{"formula": "c-boron nitride", "case": "nearest-neighbor Va_{N}–C_{N} pair, charge +1, spin 1/2, about Cs symmetry, nucleus: B with 1 C at 1.49 Å and 2 N at 1.50 Å, 2.94 Å from the atom with the most spin", "xc": "DD-PBE0 on HSE06 geometries", "isotropic ¹¹B hyperfine coupling a [MHz]": 4.96, "axial ¹¹B hyperfine coupling b (A∥ = a + 2b) [MHz]": 4.84, "quadrupole coupling eQVzz/h of ¹¹B [MHz]": 4.04, "net spin on the atom (in its Voronoi cell) [electrons]": 0.091}